1. TlBSe3 (Cc): r2SCAN+rVV10 magnetization M 0.00 μB per atom
2. tetragonal LaOCl: r2SCAN meta-GGA density 5.38 g cm⁻³, signed distance to the hull of all other phases (positive above) -206 meV/atom, cohesive energy (E_coh) 6.19 eV atom⁻¹; vs experiment: density = 5.41 g/cm³ (PbFCl type, X-ray density from lattice constants, X-ray diffraction)
3. YAsSe (P4/nmm, no. 129): r2SCAN meta-GGA formation energy per atom -1.64 eV atom⁻¹
4. Pb2Mn7O9 (Imm2, no. 44), transition: Curie: r2SCAN+U fit to orders, Monte Carlo T_C (energy-mapping method) 193 K
5. VOBr2 (Imm2, no. 44): r2SCAN+rVV10 magnetization M 0.00 μB per atom
6. CuCo2O4 (I41/amd, no. 141): r2SCAN meta-GGA density 6.35 g cm⁻³, signed distance to the hull of all other phases (positive above) -8 meV/atom, cohesive energy (E_coh) 4.72 eV atom⁻¹
7. CaLaFe2O6 (P-1, no. 2): r2SCAN meta-GGA density 5.60 g cm⁻³, signed distance to the hull of all other phases (positive above) 7 meV/atom, cohesive energy (E_coh) 5.76 eV atom⁻¹, total density of states (TDOS) at E_F 0.02 per eV per atom
8. GdCrB4 (Cmmm, no. 65): r2SCAN meta-GGA bulk modulus B 198 GPa
9. Ti3Ni3Si2B (P-62m, no. 189): GGA-PBE magnetization M 0.00 μB per atom
10. Nb2CP (P63/mmc): r2SCAN meta-GGA calculated band gap 0.00 eV
11. Mn5GeO8 (C2, no. 5): r2SCAN meta-GGA volume per atom 11.2 A^3/atom
12. AlB3O6 (C2, no. 5): GGA-PBE magnetization M 0.00 μB per atom